First-principles data

monoclinic ordered LaPd3Sn0.5Ge0.5 [C2/m] / r2SCAN / volume: 20.9 Å³/atom
AlTe [C2/m] / r2SCAN+D3(BJ) / volume: 31.5 Å³/atom
monoclinic NbW6Al [C2/m] / r2SCAN+SOC / volume: 16.0 Å³/atom
monoclinic VZn2CdGa3 [C2/m] / GAM / volume: 17.6 Å³/atom